Computed values

Within r2SCAN, KFeSe2 [C2/c] is found to have an a-axis length of 7.362 Å, a b of 11.78 Å and a lattice constant c of 5.666 Å.

Within PBEsol, Al2NP (11-20) [P3m1] (8.6 Å slab) is found to have a mean NN distance of 1.979 Å, a film thickness t from the outermost nuclear positions of 8.028 Å and a shortest interatomic distance of 1.807 Å.

MoW2Si6 (100) [Fmmm] (9.1 Å slab) was studied in r2SCAN, where its electronic DOS in a window of about ±0.2 eV centered on the Fermi energy equals 0.449 states/eV per atom.

Al4ZnPd (100) [I422] (12.4 Å slab) was studied in LDA, where its electron work function equals 4.48 eV.